Computed values

IrPt3Si2 [Cm, monoclinic] by PET-OMat-S (machine-learned potential) → G_H 78.99 GPa, isotropic Young's modulus in the Voigt–Reuss–Hill (VRH) scheme 211.5 GPa, VRH Poisson's ratio 0.339, longitudinal wave speed c_L in a polycrystal 4.661 km/s, isotropic aggregate V_S 2.300 km/s, elastic-constant Debye temperature T_D 308.7 K
ScYB4 [Pmma, orthorhombic], superlattice period 2 + 2 by r2SCAN → mean Y–neighbor distance (12 nearest neighbors) 2.651 Å
KTaF6 [R-3m] by r2SCAN → frequency of the lowest Γ-point optical mode (negative values denote imaginary frequencies) -47.10 1/cm, mean electronic dielectric constant ε_∞ 2.089, n_∞ (orientational average) 1.445, n_e − n_o 0.016
ordered Cs0.5Na0.5Cl [P4/nmm, tetragonal] by LDA (remark: doubtful) → orientationally averaged effective hole mass (harmonic average) 1.532 m_0
InSc4B2S [P-6m2, hexagonal] by v2-sregTM → density of states within about 0.2 eV of the Fermi energy 0.664 states/eV per atom
monoclinic Ga2O3 by AM05 → calculated lowest direct bandgap 2.394 eV [experiment: smallest direct gap = 4.9 eV (β, ARPES)]
Cu3Au-type Ir3Nb, +0.75% equibiaxial strain in (001) by LDA (VWN) → density of states within about 0.2 eV of the Fermi energy 0.414 states/eV per atom, mean Fermi velocity ⟨v_F⟩ 5.970 10⁵ m/s
PtIrTi4 [P4/mmm, tetragonal] by PBEsol → intrinsic resistivity at 300 K 18.5 μΩ-cm
Ga2Se2Te [I41md], +4.5% biaxial strain in the (100) plane, other dimensions held by BLYP → energy difference ΔE with respect to the unstrained lattice 16.91 meV per atom, average of the two in-plane principal stresses (tension taken as positive) 1.756 GPa
Ca3PI3 [Pmm2, orthorhombic] by r2SCAN (remark: without LO-TO splitting) → highest-frequency Γ mode without LO–TO splitting 291 1/cm
WSi3C4 [Amm2, orthorhombic], -1.5% equibiaxial strain in (001) by GFN1-xTB (tight binding) (remark: without LO-TO splitting) → highest-frequency Γ mode without LO–TO splitting 766 1/cm
ZnN6 [P21/c, monoclinic], ε_[010] = -1.5%, uniaxial by rVV10 → mean atomic volume 13.8 Å³ per atom
MnSrCs2Br6 [P-3m1, trigonal] by PBEsol (remark: without LO-TO splitting) → highest-frequency Γ mode without LO–TO splitting 199 1/cm
BaNa4As2 [R-3m, rhombohedral] by PET-MAD-S 1.6 (machine-learned potential) → B_0 27 GPa
Al7P2As3Sb2 [R3m, rhombohedral] by HSE06 → calculated lowest direct bandgap 1.278 eV, orientationally averaged effective hole mass (harmonic average) 0.307 m_0
PdBaAsO6 [P312, trigonal] by r2SCAN → mean atomic volume 14.4 Å³ per atom
ordered Ba2Mg0.5Cd0.5Bi2 [Cm, monoclinic] by AM05 (remark: doubtful: it includes the strain energy of another functional's geometry) → formation energy per atom -0.78 eV atom⁻¹
Pb2Cd2S3Se [R-3m] by HSE06 → frequency of the lowest Γ-point optical mode (negative values denote imaginary frequencies) 44.57 1/cm
Ga2MgSe3Te [P1, triclinic], ε_[010] = +0.75%, uniaxial by r2SCAN (remark: without LO-TO splitting) → highest-frequency Γ mode without LO–TO splitting 276 1/cm
TaWV4 [Cmmm] by PBEsol → frequency of the lowest Γ-point optical mode (negative values denote imaginary frequencies) 131.1 1/cm
ZrN [P-62m, hexagonal], +2.4% equibiaxial strain in (0001) by PET-OMAD-S (machine-learned potential) (remark: without LO-TO splitting) → highest-frequency Γ mode without LO–TO splitting 602 1/cm
B4P3N [Imm2, orthorhombic], +1% equibiaxial strain in (010) by evGW@r2SCAN → calculated lowest direct bandgap 1.469 eV
CdCa2Te2S [Immm, orthorhombic], at the lattice parameters of Ca2MgTe2S by r2SCAN+D4 → mean electronic dielectric constant ε_∞ 6.745, n_∞ (orientational average) 2.597
ordered In1.5Ga0.5S3 [R3, rhombohedral] by MACE-MPA-0 (machine-learned potential) (remark: without LO-TO splitting) → highest-frequency Γ mode without LO–TO splitting 317 1/cm